DFT results

r²SCAN predicts that the (101) facet of MoIr2 in I41/amd (thickness t = 7.6 Å) has a density of states within about 0.2 eV of the Fermi level of 1.001 states/eV per atom.

GGA-PBEsol gives the (10-10) facet of Fe2Co in P-3m1 (thickness t = 6.9 Å) a density of states within about 0.2 eV of the Fermi level of 0.731 states/eV per atom, a spin polarisation near the Fermi level of -58.29 % and a largest spin moment on one atom of 2.866 μB.

optB88-vdW gives the (110) facet of La3RhSe2 in I4/mmm (thickness t = 12.1 Å) a density of states within about 0.2 eV of the Fermi level of 0.621 states/eV per atom.

r2SCAN+D3(BJ)-ATM+SOC gives a 2D sheet of Ag2RhCl6 in R-3 (1L) a density of states within about 0.2 eV of the Fermi level of 1.306 states/eV per atom.